First-principles data

[HSE06 on r2SCAN+rVV10 geometries] rutile-type TiO2 with 2 substitutional Gd on the Ti sublattice and 1 vacancy on the O sublattice per 8-formula-unit cell, most stable of the configurations tested, unstressed, C2 space group (remark: not checked against measurements; 4f levels left out): calculated band gap = 4.19 eV
[HSE06 on r2SCAN+rVV10 geometries] polar orthorhombic (Pca21) HfO2 with La on 3.12% of the cation sites, Al on 3.12% of the cation sites and compensating vacancies on 1.56% of the O sites, stress-free, one quasi-random Hf30LaAlO63 cell (remark: not checked against measurements): calculated band gap (counting any defect levels) = 5.21 eV